DFT results

Crystal & Symmetry & Case & Theory & Remark & Result \\
\hline
WYbF6 & Fm-3m & - & r2SCAN+SOC & doubtful: the average over energy may be far from the value at the Fermi level itself, and can even change the other way & density of states within about 0.2 eV of the Fermi level 2.125 states/eV per atom \\
intermetallic TiRhGa & P6$_3$/mmc, #194 & - & r2SCAN+D3(BJ) & - & density of states within about 0.2 eV of the Fermi level 0.551 states/eV per atom \\
Sc$_3$GeO & Pm$\bar{3}$m, #221 & - & DFT (r2SCAN) & - & density of states within about 0.2 eV of the Fermi level 0.892 states/eV per atom; Drude plasma energy (mean over directions) 4.653 eV; resistivity times mean free path, ρλ (mean over directions) 9.047 10⁻¹⁶ Ω m² \\
WTlOBr$_4$ & C2/m, #12 & (100)-plane biaxial strain: -0.8% & DFT (r2SCAN) & - & density of states within about 0.2 eV of the Fermi level 0.859 states/eV per atom \\
intermetallic WPtCd & P4/nmm, #129 & biaxially strained by +3% in the (001) plane, cell otherwise fixed & SG4 & - & density of states within about 0.2 eV of the Fermi level 0.536 states/eV per atom; energy relative to the unstrained cell 39.30 meV/atom; mean in-plane stress, positive in tension 11.51 GPa \\
intermetallic TiPtAuCu & I$\bar{4}$m2, #119 & - & DFT-PBEsol & - & density of states within about 0.2 eV of the Fermi level 0.804 states/eV per atom; mean Fermi velocity 1.635 10⁵ m/s; shear modulus (Hill average) 70.35 GPa; Young's modulus (Hill average) 189.3 GPa; elastic constant C11 255.7 GPa; elastic constant C12 189.1 GPa \\
NiIr7 & Fm-3m & - & mBEEF & - & density of states within about 0.2 eV of the Fermi level 0.815 states/eV per atom; spin polarisation near the Fermi level -7.63 %; largest spin moment on one atom 1.153 μB \\
C$_5$Si$_3$ & Amm2, #38 & - & DFT (r2SCAN) & - & density of states within about 0.2 eV of the Fermi level 0.034 states/eV per atom \\
Cd$_2$SeTe & P4/mmm, #123 & - & MS2 & - & density of states within about 0.2 eV of the Fermi level 0.286 states/eV per atom; mean Fermi velocity 4.757 10⁵ m/s \\
Cu5ZnSe & P4/mmm & on the lattice of Ni5ZnSe & hybrid DFT (HSE06) & - & density of states within about 0.2 eV of the Fermi level 0.197 states/eV per atom \\
Zr2CN & I41/amd & - & r2SCAN+SOC & - & density of states within about 0.2 eV of the Fermi level 0.227 states/eV per atom \\
CaMgRh$_2$Ge$_2$ (calcium magnesium rhodium germanide) & P$\bar{3}$m1, #164 & - & BEEF-vdW & - & density of states within about 0.2 eV of the Fermi level 0.571 states/eV per atom \\